Crystal & Space group & Case & Functional & Remark & Result \\
\hline
amorphous InGaZnO4 of low density (5.24 g/cm³) & - & O atom (bonded to 1 In, 1 Ga and 1 Zn; 2.94 Å from the defect) at an O vacancy (charge +2; the missing O was bonded to 1 In and 2 Ga; nearest metals Ga at 1.9 Å, Ga at 2.0 Å, In at 2.6 Å, In at 3.0 Å and Zn at 3.5 Å) & LAK on r2SCAN geometries & such values missed their lab check; a learned potential made the glass & C_Q(¹⁷O) 5.71 MHz \\
α-quartz silica & - & (S_O + N_O) complex, charge state -1 & r2SCAN & - & Q_Si (Bader, single atom at r = 1.0 Å from the defect centre) 3.07 e; average Bader charge of 2 O atoms 2.3 Å from the defect center -1.63 e; Q_Si (Bader, single atom at r = 2.4 Å from the defect centre) 3.11 e; Q_O (Bader, single atom at r = 2.8 Å from the defect centre) -1.61 e; Q_Si (Bader, single atom at r = 2.9 Å from the defect centre) 3.17 e; Q_O (Bader, single atom at r = 3.2 Å from the defect centre) -1.62 e \\
elementary step CH3C(O)O* + * → CH3CO* + O* on Rh(111) & - & - & harmonic transition-state theory on optB88-vdW//rev-vdW-DF2 & the same calculation in rev-vdW-DF2 missed its lab check on barriers & log10 k_fwd (s⁻¹) at 200 °C 0.4; log10 k_fwd (s⁻¹) at 300 °C 2.4; log10 k_fwd (s⁻¹) at 400 °C 3.8; lg(k_rev/s⁻¹) at 300 °C, site-normalised, unit coverages 4.4 \\
Si4O5N2/Si(001) interface & - & Si dangling bond (backed by three Si, a model of the Pb1 centre) near the interface, 1.0 Å into the Si from interface 2, total charge -1, reaction: Si-H + H in a bond of the channel → bare Si + H2 & HISS & one path at one site in one model; the bonds that change differ from those named; the same calculation in HSE06 missed its lab check & energy of the initial state relative to the neutral dangling bond alone, H2 in the gas and an electron at the conduction edge of Si -0.56 eV; energy of the transition state relative to the neutral dangling bond alone, H2 in the gas and an electron at the conduction edge of Si 1.12 eV; energy of the final state relative to the neutral dangling bond alone, H2 in the gas and an electron at the conduction edge of Si 0.48 eV \\
cubic indium aluminum arsenide (In3AlAs4) & P-43m & Ti_i, chemically ordered alloy & r2SCAN+rVV10 with HSE06 band edges & a lower state may be missing; a charge may not be stable; a further charge may be stable & upper limit of the stable charge-state range 4 e \\
Ni(CH2CHCH2) on the mixed aluminum/nickel-terminated NiAl (110) surface & - & - & r2SCAN+rVV10//rev-vdW-DF2 & the same calculation in rev-vdW-DF2 missed its lab check & formation energy E_f with respect to solid nickel and gaseous CH4 and H2 3.36 eV \\
m-zirconium dioxide & - & C_O, charge +1, spin 1/2, on the O site with 3 Zr at a mean 2.09 Å, about C1 symmetry, nucleus: Zr with 6 O at 2.05 to 2.30 Å and 1 C at 2.50 Å, 2.5 Å from the atom with the most spin & HSE06 & this charge is never the stable one & ⁹¹Zr nuclear quadrupole coupling constant (NQCC) -31.7 MHz; electric field gradient asymmetry parameter 0.68; Voronoi atomic spin population ρ 0.094 electrons; s contribution to the site's PAW-sphere spin magnetisation 0.014 electrons; integrated p spin density inside the atomic PAW sphere 0.005 electrons; d-orbital spin population in the atom's PAW sphere 0.057 electrons \\
gas-phase reaction AsF → As + F & - & - & PBE0-D3(BJ) & - & bond dissociation enthalpy at 298 K 405.1 kJ/mol; ΔS of reaction at T = 298 K and p = 1 bar 96 J/(mol K) \\
monoclinic indium aluminum nitride (InAl7N8) & Cm & La_Al, ordered-alloy cell, site 2a, N coordination number 4, mean interatomic distance to these N atoms 1.91 Å & HSE06 & - & nearest-neighbour La–N distance, charge state +1 2.27 angstrom; La off-site displacement, q = +1 0.11 angstrom; nearest-neighbour La–N distance, charge state 0 2.27 angstrom; La off-site displacement, q = 0 0.05 angstrom \\
gas-phase reaction BCl2(NiPr2) → BCl2 + NiPr2 & - & - & a collision-limit estimate on ωB97M(2)//PBE0-D3(BJ) & not checked against measurements & upper bound on log10(k∞/s⁻¹) at 200 °C -36.4; upper bound on log10(k∞/s⁻¹) at 300 °C -26.5; upper bound on log10(k∞/s⁻¹) at 400 °C -19.5 \\
SiHCl3 adsorbed on the clean RuAl(110) surface & - & coverage 1.00 per nm², reacted: split into SiCl2 (on Ru), H (on Ru) and Cl (on Al and Ru), 1 Si-H and 1 Si-Cl bonds opened & rev-vdW-DF2 & the same calculation in r2SCAN+rVV10 missed its lab check; other products may be lower & reactive adsorption energy from the gas (negative if exothermic) -3.22 eV \\
HF-assisted water attack on SiH2(SiH3)–Cl (molecular model of halogen-etched silicon) with Si–Cl bond rupture in aqueous solution & - & extra explicit waters: 3, etchant: 1 M, mechanism: associative & r2SCAN-D4/SMD//B3LYP-D4 & this method missed its lab check; the change with temperature is unreliable; rough, as its top isn't a saddle & log10 of the per-bond transition state theory rate in s⁻¹ at 80 °C in 1 M etchant 6.4 \\